| formula | symmetry | case | functional | remark | result |
|---|---|---|---|---|---|
| Hf2CSn | R-3m | neutral C vacancy, 28-atom cell | r²SCAN+SOC | doubtful: the average over energy may be far from the value at the Fermi level itself, and can even change the other way | electronic DOS in a window of about ±0.4 eV centered on the Fermi energy 0.424 states/eV per atom |
| Ta7NbN4 | P3m1 | - | r²SCAN+SOC | - | electronic DOS in a window of about ±0.4 eV centered on the Fermi energy 0.416 states/eV per atom |
| SnPtS2Te2 | P3m1 | - | rVV10 | doubtful: it relaxed to a cell whose proportions differ from the given one's by over 8% | electronic DOS in a window of about ±0.4 eV centered on the Fermi energy 0.425 states/eV per atom; Voigt–Reuss–Hill shear modulus 13.05 GPa; Young's modulus E in the Hill approximation 35.55 GPa; second-order elastic constant C11 84.74 GPa; second-order elastic constant C12 48.47 GPa; second-order elastic constant C13 31.63 GPa |
| MnRh2TeO8 | P2/m | He_{i}⁰, simulation box of 24 atoms | r²SCAN | - | electronic DOS in a window of about ±0.4 eV centered on the Fermi energy 0.280 states/eV per atom; spin polarization near EF 16.89 %; net magnetic moment of the simulation cell (spin only) 6.133 Bohr magnetons; maximum atom-resolved spin moment 2.739 Bohr magnetons |
| Pt6Pd2Cu | P-6m2 | - | LDA (VWN) | - | electronic DOS in a window of about ±0.4 eV centered on the Fermi energy 1.328 states/eV per atom |
| RuNi3Si4 | R3 | Ni_{Si}⁰ (next to 5 Ni, 2 Ru and 6 Si), simulation box of 32 atoms | r²SCAN | - | electronic DOS in a window of about ±0.4 eV centered on the Fermi energy 0.301 states/eV per atom |
| La3Ir2 | R-3 | Sr substituting for La (10-fold site), 5.56% Sr | r²SCAN | - | electronic DOS in a window of about ±0.4 eV centered on the Fermi energy 0.725 states/eV per atom |
| Heusler Co2MnGa | Fm-3m | Sn substituting for Ga, 1 in 8 | r²SCAN | - | electronic DOS in a window of about ±0.4 eV centered on the Fermi energy 0.764 states/eV per atom; spin polarization near EF 5.51 %; net magnetic moment of the simulation cell (spin only) 36.14 Bohr magnetons; maximum atom-resolved spin moment 3.118 Bohr magnetons |
| MgLaPt | P31m | - | rev-vdW-DF2 | - | electronic DOS in a window of about ±0.4 eV centered on the Fermi energy 0.691 states/eV per atom |
| Ba2Pt3 | C2/c | Pt_{i}⁰, simulation box of 30 atoms | rev-vdW-DF2 | - | electronic DOS in a window of about ±0.4 eV centered on the Fermi energy 0.388 states/eV per atom |
| ZrCoSi3 | Cmmm | V_{Co}⁰, simulation box of 50 atoms | SG4 | - | electronic DOS in a window of about ±0.4 eV centered on the Fermi energy 0.313 states/eV per atom |
| Sn2Ge3C | Cm | V_{C}⁰, simulation box of 30 atoms | SOGGA | - | electronic DOS in a window of about ±0.4 eV centered on the Fermi energy 0.265 states/eV per atom |
| La2Ni4AgP3 | P-4m2 | neutral Ag-on-Ni antisite (site 3 of 3), 30-atom cell | HSE06 | - | electronic DOS in a window of about ±0.4 eV centered on the Fermi energy 0.327 states/eV per atom |
| Y4RuIr | C2/c | V_{Y}⁰ (4-fold site), simulation box of 24 atoms | HSE06 | - | electronic DOS in a window of about ±0.4 eV centered on the Fermi energy 0.556 states/eV per atom |
| Ba8ZnGa2 | C2/m | - | HSE06 | - | electronic DOS in a window of about ±0.4 eV centered on the Fermi energy 0.760 states/eV per atom |
| YSc2InN | P2/m | Ti substituting for Sc, 1 in 12 | PBEsol | - | electronic DOS in a window of about ±0.4 eV centered on the Fermi energy 0.512 states/eV per atom |